Crystal; Space group; System; Method; Remark; Result
VRuCoGa (110); F4̄3m, No. 216; 8.2 Å thick; PBEsol+DMFT; -; "largest lasting moment of a d shell in the paramagnet 0.417 μB; largest instantaneous moment of a d shell 1.941 μB; mass enhancement of the quasiparticles 1.446"
L12 TaRh3; Pm-3m; W substituting for Rh, 1 in 24; DFT (r2SCAN); -; substitution energy 1.32 eV
Ca₂WO₃F₄; Cc, No. 9; -; DFT (LDA); doubtful; mean electron effective mass 2.30 electron masses
LaCu₂P₂ (100); I4/mmm, No. 139; 5.8 Å thick; hybrid DFT (HSE06); -; work function 4.10 eV
CuGe₂P₃; Cc, No. 9; neutral P vacancy defect (Vac_P) (site 3 of 3), 36-atom host supercell, chemical potentials taken from the elemental phases; DFT (PBEsol); -; formation energy 1.82 eV
KCr3O8; P-1; -; SCAN+rVV10; -; largest spin moment on one atom 2.693 μB
Ga₂AlSb₃ (100); Cmc2₁, No. 36; 13.0 Å thick; hybrid DFT (HSE06); -; electron affinity 3.64 eV
YCo₂Zn; R3m, No. 160; -; PBEsol+DMFT; -; "largest lasting moment of a d shell in the paramagnet 0.520 μB; largest instantaneous moment of a d shell 1.474 μB; mass enhancement of the quasiparticles 1.791"